First-principles data

crystal & space group & system & theory & result \\
\hline
Hf$_3$Ru$_4$Al & R$\bar{3}$m & - & HSE06 & density of states within about 0.2 eV of the Fermi level 0.329 states/eV per atom; shear modulus (Hill average) 112.5 GPa; Young's modulus (Hill average) 287.8 GPa; elastic constant C11 364.3 GPa; elastic constant C12 134.3 GPa; elastic constant C13 151.8 GPa \\
NbW2MoS8 & P3m1 & +2.4% uniaxial strain along [1-100], other dimensions held & r2SCAN & density of states within about 0.4 eV of the Fermi level 0.196 states/eV per atom \\
ScGe$_2$InTe$_5$ & P3m1 & on the lattice of ScGe2BiTe5 & evGW@r2SCAN & calculated smallest direct gap 0.907 eV \\
AgAl$_2$S$_4$ & P$\bar{4}$2m & - & PBEsol & density of states within about 0.2 eV of the Fermi level 0.554 states/eV per atom \\